| crystal | case | method | remark | result |
|---|---|---|---|---|
| wurtzite polymorph of ZnO with Se substituting for 2.08 of every 100 anions | unstressed, Zn48O47Se simulation cell, polarization switching of 48 f.u. along the lowest unconstrained path identified | HSE06 on r2SCAN+rVV10 geometries | not checked against measurements | energy barrier to polarisation reversal, ΔEb 50.7 meV per formula unit |
| polar orthorhombic (Pca21) Hf0.5Zr0.5O2 with La on 6.25% of the cation sites and Ta on 6.25% of the cation sites | (001) film at +2% biaxial strain, one quasi-random Hf14Zr14La2Ta2O64 cell, uniform polarization reversal with the polar and spacer layers swapping roles | DFT-LDA | not checked against measurements | energy barrier to polarisation reversal, ΔEb 22.2 meV per formula unit; energy of the polarization-reversed state with respect to the starting state, for a fixed dopant arrangement -4.2 meV per formula unit; spontaneous polarization Ps (half the switched charge along c) 47.8 μC/cm² |